First-principles data

B-V₂O₅, C dopant on an O site (C_O) (site 1 of 3), 5% C | HSE06 | lattice constant a 12.01 Å | lattice constant b 4.671 Å | lattice constant c 5.361 Å | mean distance from the doped site to its 2 nearest neighbours 1.937 Å | change in volume per atom 2.298 %
Ti3TaC2N2 (space group R-3m), neutral H interstitial, 32-atom cell | r²SCAN | largest shift of a host atom 0.110 Å
Hg₃SSe₂(0 1 0) (space group No. 9), 6.4 Å film | PBEsol | electron affinity 4.63 eV
ordered Sn₀.₂₅Ge₀.₂₅Si₀.₅O₂ (space group No. 10), Ga dopant on a Sn site (Ga_Sn), 1 in 4 | r2SCAN+SOC | calculated widest gap near the Fermi level 3.666 eV | calculated gap between filled and empty levels 0.000 eV
ordered In₀.₄Al₀.₆P₀.₂As₀.₈(0 1 0) (space group No. 8), 6.1 Å film | r²SCAN | ionization potential 5.46 eV
Ti4RhPd (space group P4/mmm), (101) surface, 11.6 Å film | r2SCAN+D3(BJ)-ATM | work function 3.26 eV
ordered Mg₀.₁₂₅Cd₀.₈₇₅Se₀.₃₇₅Te₀.₆₂₅ (space group No. 8), neutral vacant Te site (Va_Te) (site 1 of 4), 32-atom cell | r²SCAN | calculated widest gap near the Fermi level 1.368 eV | calculated gap between filled and empty levels 1.368 eV
ordered In₀.₁₂₅Ga₀.₃₇₅Al₀.₅P (space group No. 160), Pb dopant on an Al site (Pb_Al) (site 2 of 4), 1 in 12 | PBEsol (remark: doubtful) | net spin moment of the cell 0.234 μB | largest spin moment on one atom 0.027 μB